DFT results

1. GeSi3 (#115), Ta replacing Si, ordered alloy, 2g site coordinated by 2 Si and 2 Ge (mean distance 2.38 Å), elemental reservoirs: rev-vdW-DF2 with HSE06 band edges (remark: not checked against measurements) formation energy with Fermi level in mid gap 3.28 eV, most stable charge with Fermi level in mid gap 1 e
2. SiI2N(C(CH3)(NCH(CH3)2))(CH(CH3)2) on the silicon-terminated face of (111)-oriented NiSi2: rev-vdW-DF2 shortest bond from adsorbate N to surface Si 2.03 Å, shortest bond from adsorbate Si to surface Si 2.33 Å, longest C-C bond length within the adsorbate 1.54 Å, longest C-N bond length within the adsorbate 1.52 Å, N-Si bond length within the adsorbate 1.79 Å, longest Si-I bond length within the adsorbate 2.53 Å
3. otherwise H-covered 4H-SiC(000-1) with bilayer steps, reaction CH3Cl(g) → CH3* + Cl* (dissociative adsorption; CH3 goes to the C atom and Cl to the Si atom) at an atom of a step's edge and a top atom bonded to it (bare Si and bare C), 2.62 nm² cell: r²SCAN+rVV10 length of the new C-C bond in the product 1.55 Å, length of the new Cl-Si bond in the product 2.12 Å
4. the reaction Al(C2H5)2* + TaCl5* → Al(C2H5)2Cl* + TaCl4* on Al-terminated Al3Ta(110): rev-vdW-DF2 Ta-Cl distance in the transition state (breaking bond) 3.17 Å, Al-Cl distance in the transition state (forming bond) 3.32 Å, magnitude of the transition state's imaginary frequency (rigid slab) 65 cm-1, net Bader charge on the adsorbate in the transition state -2.51 e, zero-point correction to the forward barrier 0.01 eV
5. vacuum-separated ZrO2 (101) slab containing 8 cation planes and constructed from the non-centrosymmetric orthorhombic structure (space group Pca2_1), polar axis ∥ c, surface O-to-F exchange (2 F per O) at a coverage of 3 exchanged O per 37 Å² on each face: r²SCAN+rVV10 (remark: not checked against measurements; it may have no barrier to the lower form; only metastable) mean bond length of O bound to 3 cations (at the polarization's positive face) 2.07 Å, mean Bader charge of O bound to 3 cations (at the polarization's positive face) -1.27 e
6. in-plane N_Te + V_Te pair in a suspended 2H-MoTe2 monolayer: r²SCAN+rVV10+SOC (remark: such values missed their lab check) transition level above valence band (+1/0) -0.27 eV, transition level below conduction band (+1/0) 1.31 eV, transition level relative to the vacuum level (+1/0) -5.21 eV, transition level above valence band (0/-1) 0.42 eV, transition level below conduction band (0/-1) 0.62 eV, transition level relative to the vacuum level (0/-1) -4.53 eV
7. gas-phase ion-pair formation e⁻ + SiMe2(OEt) → SiMe(OEt)⁺ + CH3⁻ + e⁻: r²SCAN-D4//ωB97X-D3(BJ) (remark: not checked against measurements) thermochemical threshold energy at 0 K 9.96 eV
8. Si–O bond cleavage in Si(OH)F2-OSiH3 (a cluster model of SiO2) by aqueous NH2OH attacking through its O atom, 3 additional explicit water molecules, 1 M etchant, associative mechanism: ωB97M-V/C-PCM//B3LYP-D4 (remark: this method missed its lab check) Gibbs energy barrier at 25 °C (largest rise from the reactants or any minimum reached first, even off the path) 70.7 kJ/mol, log10 of the Eyring rate per bond in s⁻¹ (25 °C, 1 mol/L of etchant) 0.4